Calculated properties

CoAs4F18 (space group P21/c); r²SCAN+U+rVV10; elastic constant C11 51.3 GPa; elastic constant C12 10.7 GPa; elastic constant C13 10.9 GPa; elastic constant C22 28.4 GPa; elastic constant C23 11.5 GPa; elastic constant C33 48.8 GPa
Pd3Pb (space group Pm-3m); r2SCAN; L* value 86; CIELAB a* 0.00; b* value 3; C* 3
BaHf4(PO4)6 (space group R-3); r2SCAN; elastic constant C11 103 GPa; elastic constant C12 12.6 GPa; elastic constant C13 55.8 GPa; elastic constant C33 162 GPa; elastic constant C44 73.0 GPa; elastic constant C14 -14.6 GPa
BiPbKBr6 (space group P-31c); r²SCAN+rVV10; average Bader volume of K 22.3 Å³; average Bader volume of Pb 25.4 Å³; average Bader volume of Bi 22.0 Å³; average Bader volume of Br 42.9 Å³